Computed values

An O atom (bonded to 2 Ga and 1 Zn at 1.82 to 1.98 Å) in a-InGaZnO (In:Ga:Zn = 2:1:2) (pristine structure from quench run 2) was studied in r2SCAN with semicore states (remark: such values missed their lab check; a learned potential made the glass), where its nuclear quadrupole coupling constant C_Q of ¹⁷O equals 4.73 MHz. A freestanding 2.35-nm-thick (10-10)-oriented thin film of Ru (P6_3/mmc) (20 atomic layers thick, both Ru surface layers 0.78 Å above the subsurface layer as cut, current in the [0001] direction at 300 K) was studied in PBEsol on rescaled r2SCAN geometries (remark: not checked against measurements; functionals differ widely on its moments), where its ballistic conductance divided by width (Gb/W) equals 33.7 G₀/nm, its conductance per unit cross-section in the ballistic limit equals 1.12 ×10¹⁵ S/m², its ratio of ballistic conductance per cross-sectional area to that of the bulk equals 0.662, its CRTA conductivity divided by the bulk value at identical τ equals 0.442 and its fraction of the ballistic conductance carried by the more conductive spin channel equals 50 %. Within r2SCAN meta-GGA, Co at the Cu(111)/Ta-terminated rock-salt TaN(111) coincidence interface (areal solute density 1/0.72 nm⁻², commensurate 13:9 surface cells, θ = 13.9°, ε(TaN) = -2.3%, -2.3%) (remark: not checked against measurements; an idealized interface, with no sites tried inside the TaN; the partner has distorted; the conductor would break within itself first) is found to have a surface segregation energy, substitutional solute in bulk Cu to the Cu fracture surface, negative if bound of 0.01 eV. The point defect Na_{C} in 3C-SiC (F-43m) (charge state +3, Na relaxed off-center) was studied in HSE06 hybrid DFT (remark: from a small supercell, whose images affect the defect strongly), where its sodium–silicon separation (3 closest Si atoms neighbouring Na or its initial position) equals 2.33 Å, its sodium–carbon separation (3 closest C atoms neighbouring Na or its initial position) equals 2.34 Å and its distance r(Na–Si) to the 4th nearest Si (counting atoms neighbouring Na or its site before relaxation) equals 2.89 Å. Within TASK on r2SCAN geometries, silicon (space group Fd-3m) with a substitutional nitrogen concentration of 1.5×10²¹ atoms/cm³ (3.12 at.%) (neutral impurities periodically arranged on sites of 3m symmetry, undoped crystal's r2SCAN cell dimensions, no spin-orbit interaction) (remark: not checked against measurements; another form is close in energy, and other methods may prefer it) is found to have a valence-band shift ΔEv relative to the undoped crystal, aligned at the host cores of -0.073 eV, a Bloch spectral weight of the VB edge of 80 %, a N contribution to the valence band maximum of 3.5 %, a VBM spin splitting (minority − majority) of -0.034 eV, a ΔE_CBM (doped minus undoped, host cores aligned) of -0.022 eV and a retained spectral weight at the conduction band minimum (CBM) of 52 %. one Pt atom on free-standing monolayer h-BN with a six-atom hole (one ring) whose 6 rim atoms each carry one H (at its adsorption site) was studied in r2SCAN+rVV10 (remark: this method missed its lab check), where its distance from the sheet's mid-plane equals 2.02 Å. Within transition-state theory on rev-vdW-DF2//r2SCAN+rVV10, the reaction H* + H* → H2(g) (recombinative desorption) at two neighbouring top atoms (B-H and Ga-H) on H-covered GaN(0001) (H on three top atoms in four, 1.05 nm² cell) (remark: r2SCAN+rVV10 missed its lab check on barriers) is found to have a log₁₀ of the first-order rate constant for barrier crossing at 700 °C, in s⁻¹ of 4.5, a log₁₀ of the first-order rate constant for barrier crossing at 900 °C, in s⁻¹ of 6.0 and a log₁₀ of the first-order rate constant for barrier crossing at 1100 °C, in s⁻¹ of 7.1. Within optB88-vdW//rev-vdW-DF2, the surface reaction N2* → 2 N* over the Al-terminated (110) plane of Al3Ti (remark: the same calculation in rev-vdW-DF2 missed its lab check) is found to have a transition-state energy relative to the adsorbed reactant of 0.25 eV and an Ea,app (from the gas-phase reactant) of -0.54 eV.